DFT results

Compound; Space group; System; Method; Calculated largest gap near EF [eV]; Calculated E_gap (HOMO-LUMO) [eV]
palladium tin sulfide (PdSnS₄); P2/m, #10; Ag at the Pd position, with 25% silver; r²SCAN; 0.246; 0.000
TiGe3O8; Pmmm; Al substituting for Ge (site 2 of 3), 1 in 9; optPBE-vdW; 1.372; 0.000